Calculated properties

Q: What does PBEsol give for YMg2As2 (space group P-3m1, no. 164)?
A: The density of electronic states g(E) within roughly 0.2 eV on either side of the Fermi level is 0.336 states/eV per atom, the G_Hill is 38.88 GPa, the Hill-averaged Young's modulus is 98.13 GPa, the second-order elastic constant C11 is 111.9 GPa, the second-order elastic constant C12 is 48.80 GPa and the second-order elastic constant C13 is 46.84 GPa.

Q: What does LDA give for Ru2MnAs (space group Fm-3m, no. 225)?
A: The density of electronic states g(E) within roughly 0.2 eV on either side of the Fermi level is 0.638 states/eV per atom, the mean Fermi velocity ⟨v_F⟩ is 3.093 10⁵ m/s, the spin polarisation in the vicinity of the Fermi level is 84.70 % and the largest local spin magnetic moment μ_spin is 3.158 μ_B.

Task: estimate the HSE06 result for a (010)-oriented TiCoScSi2 surface (space group C2/m, no. 12) (7.7 Å film).
Answer: density of electronic states g(E) within roughly 0.2 eV on either side of the Fermi level 0.538 states/eV per atom

Q: What does PBEsol give for a (001)-oriented Fe2Y5 surface (space group C2/c, no. 15) (10.3 Å film)?
A: The density of electronic states g(E) within roughly 0.2 eV on either side of the Fermi level is 1.013 states/eV per atom.

Q: What does PBEsol give for a thin (10-10)-oriented layer of copper diselenide (about 10 Å thick, with S for the outermost Se)?
A: The density of electronic states g(E) within roughly 0.2 eV on either side of the Fermi level is 0.513 states/eV per atom.

Task: estimate the PBEsol result for a (10-10)-oriented Al2CuAu4Mg surface (space group R-3m, no. 166) (5.1 Å film) (remark: doubtful: the cells may differ in a second way, such as a distortion that only some of them made, so their differences needn't come from the stated change).
Answer: density of electronic states g(E) within roughly 0.2 eV on either side of the Fermi level 0.340 states/eV per atom

Q: What does r²SCAN give for a (100)-oriented CuBa2N2 surface (space group I4/mmm, no. 139) (6.0 Å film)?
A: The density of electronic states g(E) within roughly 0.2 eV on either side of the Fermi level is 0.596 states/eV per atom.

Task: estimate the HSE06 result for a (001)-oriented Co8Mo surface (space group I4/mmm, no. 139) (3.5 Å film).
Answer: density of electronic states g(E) within roughly 0.2 eV on either side of the Fermi level 0.210 states/eV per atom, spin polarisation in the vicinity of the Fermi level -46.29 % and largest local spin magnetic moment μ_spin 2.195 μ_B

Q: What does r²SCAN give for a (11-20)-oriented In3Se surface (space group R-3m, no. 166) (5.9 Å film)?
A: The density of electronic states g(E) within roughly 0.2 eV on either side of the Fermi level is 0.253 states/eV per atom.

Task: estimate the PBEsol result for a thin (10-10)-oriented layer of InCu (about 11 Å thick, with Sn for the outermost In).
Answer: density of electronic states g(E) within roughly 0.2 eV on either side of the Fermi level 0.358 states/eV per atom

Q: What does vdW-DF-cx give for a (11-20)-oriented La2SbSe surface (space group R-3m, no. 166) (8.9 Å film)?
A: The density of electronic states g(E) within roughly 0.2 eV on either side of the Fermi level is 0.522 states/eV per atom.

Q: What does PBEsol give for a (111)-oriented Ru3V surface (space group Pm-3m, no. 221) (10.8 Å film)?
A: The density of electronic states g(E) within roughly 0.2 eV on either side of the Fermi level is 1.221 states/eV per atom.

Task: estimate the PBEsol result for a (0001)-oriented Cu2NiMg4 surface (space group R-3m, no. 166) (21.0 Å film).
Answer: density of electronic states g(E) within roughly 0.2 eV on either side of the Fermi level 0.438 states/eV per atom

Task: estimate the AM05 result for a (110)-oriented RhSc5Mg4 surface (space group P4/mmm, no. 123) (9.2 Å film).
Answer: density of electronic states g(E) within roughly 0.2 eV on either side of the Fermi level 1.222 states/eV per atom

Q: What does EV93 give for Fe3Cr5 (space group Cmmm, no. 65)?
A: The density of electronic states g(E) within roughly 0.2 eV on either side of the Fermi level is 0.730 states/eV per atom, the spin polarisation in the vicinity of the Fermi level is 18.61 % and the largest local spin magnetic moment μ_spin is 2.442 μ_B.

Q: What does HISS+SOC give for the (110) surface of La2AuGe (space group Fm-3m) (5.3 Å film) (remark: doubtful)?
A: The density of electronic states g(E) within roughly 0.2 eV on either side of the Fermi level is 0.853 states/eV per atom.

Task: estimate the HSE06 result for an atomically thin sheet of Pt3CoSe8 (space group R-3m, no. 166) (2 layers).
Answer: density of electronic states g(E) within roughly 0.2 eV on either side of the Fermi level 0.238 states/eV per atom

Task: estimate the r2SCAN+SOC result for a (11-20)-oriented CuBaSi surface (space group P-6m2, no. 187) (12.3 Å film).
Answer: density of electronic states g(E) within roughly 0.2 eV on either side of the Fermi level 0.830 states/eV per atom

Task: estimate the HSE12 result for a (100)-oriented ZrHf4C2N3 surface (space group C2/m, no. 12) (18.6 Å film).
Answer: density of electronic states g(E) within roughly 0.2 eV on either side of the Fermi level 0.160 states/eV per atom

Q: What does HSE06 give for a (100) film of Cr5Mn (about 13 Å thick ({100} on the underlying cubic axes), with Mo for the outermost Cr)?
A: The density of electronic states g(E) within roughly 0.2 eV on either side of the Fermi level is 0.560 states/eV per atom.

Task: estimate the r2SCAN+D3(BJ) result for an atomically thin sheet of TaHf3Se8 (space group P2/m, no. 10) (1 layer).
Answer: density of electronic states g(E) within roughly 0.2 eV on either side of the Fermi level 0.294 states/eV per atom

Q: What does r2SCAN+SOC give for a (010)-oriented Mo3Hf2Si4 surface (space group P21/c, no. 14) (10.0 Å film)?
A: The density of electronic states g(E) within roughly 0.2 eV on either side of the Fermi level is 0.485 states/eV per atom.

Q: What does PBEsol give for a (100)-oriented MoV2Nb8 surface (space group C2/m, no. 12) (22.6 Å film)?
A: The density of electronic states g(E) within roughly 0.2 eV on either side of the Fermi level is 1.362 states/eV per atom.

Task: estimate the PBEsol result for Sr6Pt2Au (space group P-31m).
Answer: density of electronic states g(E) within roughly 0.2 eV on either side of the Fermi level 0.488 states/eV per atom, G_Hill 11.88 GPa, Hill-averaged Young's modulus 31.30 GPa, second-order elastic constant C11 43.41 GPa, second-order elastic constant C12 22.35 GPa and second-order elastic constant C13 20.97 GPa

Task: estimate the HSE12 result for a (10-11)-oriented CrTa12 surface (space group R-3m, no. 166) (9.2 Å film).
Answer: density of electronic states g(E) within roughly 0.2 eV on either side of the Fermi level 0.503 states/eV per atom

Q: What does PBEsol give for a (110) film of Hf3RuPd2 (about 9 Å thick)?
A: The density of electronic states g(E) within roughly 0.2 eV on either side of the Fermi level is 0.728 states/eV per atom.

Q: What does WC give for a (010)-oriented RuNbP surface (space group Pnma, no. 62) (3.7 Å film)?
A: The density of electronic states g(E) within roughly 0.2 eV on either side of the Fermi level is 0.952 states/eV per atom.

Q: What does r²SCAN give for a (110)-oriented AuPd2Ca3 surface (space group P4/mmm, no. 123) (9.9 Å film) (remark: doubtful)?
A: The density of electronic states g(E) within roughly 0.2 eV on either side of the Fermi level is 0.309 states/eV per atom.

Q: What does HSE12s give for a (100)-oriented Fe4HfGe2 surface (space group P42/mnm, no. 136) (6.9 Å film) (remark: doubtful: the cells may be in different spin or electronic states, so their differences needn't come from the stated change)?
A: The density of electronic states g(E) within roughly 0.2 eV on either side of the Fermi level is 0.214 states/eV per atom, the spin polarisation in the vicinity of the Fermi level is 28.43 % and the largest local spin magnetic moment μ_spin is 3.343 μ_B.

Task: estimate the HSE06 result for a (101)-oriented Al4Fe5W surface (space group P4/mmm, no. 123) (5.6 Å film).
Answer: density of electronic states g(E) within roughly 0.2 eV on either side of the Fermi level 0.232 states/eV per atom, spin polarisation in the vicinity of the Fermi level 16.61 % and largest local spin magnetic moment μ_spin 3.017 μ_B

Task: estimate the LDA result for a (100)-oriented AgPd8Te2 surface (space group C2/m, no. 12) (13.8 Å film).
Answer: density of electronic states g(E) within roughly 0.2 eV on either side of the Fermi level 0.555 states/eV per atom

Task: estimate the r2SCAN+SOC result for the (001) surface of NbRu6Al5 (space group Immm) (6.4 Å film).
Answer: density of electronic states g(E) within roughly 0.2 eV on either side of the Fermi level 0.723 states/eV per atom